DFT results

MS2 gives a neutral vacant C site in GeSiCSn (space group P6₃mc, no. 186) (32-atom cell) a N(E) within ~0.4 eV of EF of 0.125 states/eV per atom.

r2SCAN meta-GGA predicts that the rhenium molybdenum oxide ReMoO₆ (space group P4/mmm, no. 123) has a N(E) within ~0.4 eV of EF of 0.155 states/eV per atom.